CsErTe$_{3}$Zn (Cmcm) by r2SCAN+rVV10 → elongation of the crystal's equilibrium form 1.09, ECS flatness 1.463, largest {hkl} Wulff area fraction 34 %, area-weighted mean surface energy from the Wulff construction 0.38 J/m2, ΔE$_{f}$ (5 nm particle) -1.179 eV per atom, ECS sphericity 0.89